DFT (LDA) gives a neutral Ti vacancy (site 3 of 4) in Ti5VC3 in Cmmm (36-atom cell) a D(E) averaged from about 0.4 eV below to about 0.4 eV above E_F of 0.743 states/eV per atom. hybrid DFT (HSE06) gives the rhombohedral Pd3Te2(0001) surface in R32 (5.3 Å thick film) a D(E) averaged from about 0.2 eV below to about 0.2 eV above E_F of 0.472 states/eV per atom. optB88-vdW gives a neutral V(P) center (site 7 of 7) in monoclinic GaAl7P7As in Cm (relative to the pure elements, supercell of 32 atoms) (remark: doubtful: it includes the strain energy of another functional's geometry) a defect formation enthalpy ΔH_f of 3.63 eV. DFT (r2SCAN) gives the orthorhombic Mg2YIn3(100) surface in Cmmm (9.0 Å thick film) a work function of 3.87 eV. DFT (LDA) predicts that a Sn(V) center (site 6 of 6) in trigonal MgV2O4 in P3m1 (substitution level 1/12) has a D(E) averaged from about 0.4 eV below to about 0.4 eV above E_F of 0.655 states/eV per atom, a spin polarisation near the Fermi level of 47.42 %, a total spin magnetic moment of the cell of 16.71 μB and a highest spin moment of any atom of 1.295 μB. DFT (r2SCAN) predicts that a film with its surfaces parallel to the (101) planes of TaAl6 (~8 Å slab cut parallel to {771} of the cubic parent structure, with Cu occupying the outermost Al sites) has a D(E) averaged from about 0.2 eV below to about 0.2 eV above E_F of 0.526 states/eV per atom. HSE06+D3 gives ZrSnSe4 in P2/c an average spacing between adjacent layers of 6.393 Å. DFT (LDA) predicts that a neutral V(Mg) center (site 2 of 4) in monoclinic MgZnSe2 in Cm (supercell of 32 atoms) has a calculated largest eigenvalue gap in the neighborhood of the Fermi level of 1.342 eV and a calculated HOMO-LUMO energy gap ΔE_HL of 0.000 eV. DFT (PBEsol) predicts that Sn substituting for Hf in HfTa2N in P4/nmm (1 in 8) has a D(E) averaged from about 0.4 eV below to about 0.4 eV above E_F of 0.686 states/eV per atom. HSEsol gives the monoclinic VPd2NiGe2(100) surface in P21/m (6.2 Å thick film) a D(E) averaged from about 0.2 eV below to about 0.2 eV above E_F of 0.484 states/eV per atom. HSE06+D3(BJ) gives orthorhombic Hf4Ni4BiSb3 in Fmm2 a calculated band-gap energy of 0.00 eV. mBEEF gives a neutral Si vacancy in Ti3Cr2Si3 in P63/mcm (32-atom cell) (remark: doubtful: the average over energy may be far from the value at the Fermi level itself, and can even change the other way) a D(E) averaged from about 0.4 eV below to about 0.4 eV above E_F of 0.680 states/eV per atom. DFT (r2SCAN) gives an As(W) center in rhombohedral Ba3W2O9 in R-3c (substitution level 1/4) a total spin magnetic moment of the cell of 1 μB and a highest spin moment of any atom of 0.175 μB. MACE-MPA-0 (machine-learned potential) predicts that orthorhombic Sr2Rh3Sb4 in Fmmm has a V/N of 24.9 A^3/atom. DFT (PBEsol) gives the (010) surface of Ca2SiO4 in C2/c (11.0 Å film) an E_vac − E_CBM of 2.68 eV. DFT (r2SCAN) gives a Ni(Au) center in tetragonal AuTlS2 in P4/mbm (substitution level 1/8) an energy of substitution of -0.28 eV. hybrid DFT (HSE06) gives the orthorhombic TaAsTe(001) surface in Immm (12.9 Å thick film) a calculated band-gap energy of 0.00 eV. DFT (r2SCAN) predicts that the trigonal BaY2S3(10-10) surface in P-3m1 (13.8 Å thick film) has a surface energy per unit area of 1.21 J/m². DFT (PBEsol) gives the monoclinic Cd5S2Se3(100) surface in C2 (4.7 Å thick film) a calculated E_g^dir of 1.535 eV. HSE06+D3(BJ) predicts that a Si(Ga) center (site 4 of 5) in monoclinic In3Ga5Se6S2 in Pm (substitution level 1/10) (remark: doubtful: it includes the strain energy of another functional's geometry) has an energy of substitution of 2.02 eV. PET-MAD-S 1.6 (machine-learned potential) gives a neutral V(Ag) center (site 1 of 2) in monoclinic Ag2CdSnS4 in Pm (relative to the pure elements, supercell of 32 atoms) a defect formation enthalpy ΔH_f of 0.87 eV. OFR2 predicts that triclinic Mg9CdAu6 in P1 (intermediate pair) (remark: doubtful) has a D(E) averaged from about 0.4 eV below to about 0.4 eV above E_F of 0.323 states/eV per atom. HISS predicts that a film with its surfaces parallel to the (010) planes of diniobium carbide (thickness ≈ 8 Å, V substituted for the outermost Nb) has a work function of 3.75 eV. DFT (r2SCAN) predicts that the trigonal Sc3Pd2Cu(10-10) surface in P-3m1 (4.0 Å thick film) has a surface energy per unit area of 1.47 J/m².